Task: estimate the PET-OMat-S (machine-learned potential) result for Li₃NbS₄ (#215) (+0.75% (001) biaxial strain).
Answer: energy relative to the unstrained cell 0.311 meV/atom and mean in-plane stress, positive in tension 0.231 GPa

Q: What does SevenNet-l3i5 (machine-learned potential) give for Ca₂OF₂ (#65)?
A: The volume is 14.8 Å³ per atom.

Q: What does rSCAN give for VN (#194)?
A: The formation energy is -1.26 eV per atom.
In the lab, VN (Fm-3m) shows a formation enthalpy of -52 kcal/mol (298 K).

Task: estimate the r2SCAN+rVV10 result for TaTi₃S₈ (#164) (same cell size and shape as TaTi₃Se₈).
Answer: density of states within about 0.4 eV of the Fermi level 0.251 states/eV per atom